Calculated properties

* Mg2Ni3B (R-3m), neutral B interstitial, 24-atom cell, from the pure elements: mBEEF (remark: doubtful: it includes the strain energy of another functional's geometry) ΔEf 0.73 eV
* Sr2Cu2Zn (Immm): r²SCAN ΔHf -0.10 eV atom⁻¹
* IrAlO4 (Cmmm): GGA-PBEsol computed bandgap 0.00 eV
* Ca2Au2Al, film with its surfaces parallel to the (100) planes, with a thickness of about 15 Å, orientation given in the ordered crystal's own axes: GGA-PBEsol WF 2.81 eV